Simulation summary

RPBE//r2SCAN+rVV10 predicts that the ligand transfer F* + SnCl2 → Cl* + SnFCl, which hands Cl to a top Hf atom (originally bonded to 5 F and 3 O) on surface-fluorinated monoclinic HfO2(-111) (F coverage: 18.3 atoms/nm²) (1.31 nm² cell) (remark: not checked against measurements; the product has a lower form; the starting site has a lower form; the surface is metastable, as it has a lower form) has a reaction energy (from the separated reactants to the separated products) of 2.40 eV. r2SCAN+rVV10//rev-vdW-DF2 predicts that the reaction CH2CCHCHCHCCH* → CHCCHCHCHCCH* + H* on Rh(100) (remark: not checked against measurements) has a reaction energy (each species adsorbed separately) of -0.47 eV. rev-vdW-DF2 on r2SCAN+rVV10 geometries gives the reaction Si-Si + HCl → Si-Cl + H-Si of one molecule with one Si-Si bond in amorphous Si44O66 (SiOₓ, x = 1.5) (at one 2.3 Å bond picked for a low transition state, with the attacked Si bonded to 2 O and 2 Si, and the leaving Si to 3 O and 1 Si at angles of 107°, 108° and 116° to the bond) (remark: the same calculation in r2SCAN+rVV10 missed its lab check on reaction energies; the glass is a bond-switching model) a reaction energy (from the free gas and the empty glass, negative if favourable) of -0.19 eV. HSE06-D3(BJ)//r2SCAN+rVV10 predicts that the ligand transfer F* + BCl3 → Cl* + BFCl2, which hands Cl to a top Zr atom (originally bonded to 5 F and 3 O; already with 1 Cl in place of as many F) on fluorinated monoclinic ZrO2(-111), with 18.0 F per nm² (1.33 nm² cell) (remark: not checked against measurements; a surface atom is also pulled from its site; the starting surface has a lower form; the surface is metastable, as it has a lower form) has a reaction energy (from the separated reactants to the adsorbed products, before desorption) of -0.27 eV.